Calculated properties

## ZnO(10−10) with a CoAl(110) overlayer
r2SCAN+rVV10 results
spacing: 1.78 Å

## zirconium substitution for nickel at the NiSi(001)/Si(001) interface, 1.12×10¹⁴ per cm²
DFT-HSE06 results
remark: another sort of site lies lower; an idealized interface; the same calculation in r2SCAN failed its lab check
electron barrier: 0.78 eV
hole barrier: 0.37 eV

## Sr(001) on ScN(001) (rock salt structure)
r2SCAN+rVV10 results
spacing: 2.66 Å

## junction between Si<sub>1−x</sub>Ge<sub>x</sub> (x = 0.0625) and Si<sub>1−x</sub>Ge<sub>x</sub> (x = 0.3125), coherently strained to (001)-oriented Si
HSE06 + spin-orbit coupling results
electron barrier from the first layer into the second: 0.084 eV
hole barrier from the first layer into the second: -0.261 eV
calculated first layer's gap: 1.073 eV
calculated second layer's gap: 0.896 eV

## rhombohedral Ga<sub>2</sub>O<sub>3</sub>(0001)/orthorhombic LaAsTe(100) heterointerface
r2SCAN+rVV10 with HSE06 band edges results
valence offset (film less substrate): -4.33 eV
conduction offset (film less substrate): -0.15 eV

## orthorhombic PdGe(011) on orthorhombic Cu<sub>2</sub>GeTe<sub>3</sub>(010)
r2SCAN+rVV10 results
work of separation: 1.03 J/m²
shortest distance across: 2.35 Å
contact potential: 0.04 eV

## trigonal Pd<sub>3</sub>P<sub>2</sub>S<sub>8</sub>(0001)/hexagonal InN(10-10) heterointerface
r2SCAN+rVV10 with HSE06 band edges results
valence offset (film less substrate): -1.42 eV
conduction offset (film less substrate): 0.42 eV

## junction between Al<sub>x</sub>Ga<sub>1−x</sub>P (x = 0.4375) and Al<sub>x</sub>Ga<sub>1−x</sub>P (x = 0.25), coherently strained to (110)-oriented Al<sub>0.125</sub>Ga<sub>0.875</sub>P
HSE06 + spin-orbit coupling results
electron barrier from the first layer into the second: 0.124 eV
hole barrier from the first layer into the second: -0.105 eV
calculated first layer's gap: 2.211 eV
calculated second layer's gap: 2.230 eV

## Mo<sub>3</sub>Nb on an amorphous SiO<sub>2</sub> substrate
DFT-r2SCAN results
remark: a learned potential made the glass
effective work function: 4.077 eV
work function of the parted electrode: 3.975 eV

## cubic LaZn(110) on hexagonal C(0001)
r2SCAN+rVV10 results
work of separation: 0.86 J/m²
shortest distance across: 2.70 Å
contact potential: -1.12 eV

## crystalline Ta3AlC4 on amorphous Al2O3 with 4.5 O/nm² between them
DFT-r2SCAN results
remark: a learned potential made the glass; this method failed its lab check
effective work function: 4.159 eV

## Mo<sub>2</sub>C(110) with a Co(0001) overlayer
r2SCAN+rVV10 results
spacing: 1.69 Å